First-principles data

crystal & symmetry & functional & result \\
\hline
Ge$_{4}$InLa$_{4}$Rh & C2/m & DFT (r2SCAN) & bulk modulus B 67.8 GPa \\
AsF$_{6}$I$_{2}$ & C2/m & r²SCAN + spin-orbit coupling & SOC-induced valence-band spin splitting 0.00 meV; valence-band spin-splitting constant 0.00 eV Å; energy separation of the spin-split conduction bands 0.00 meV; conduction band spin splitting parameter α$_{c}$ 0.00 eV Å \\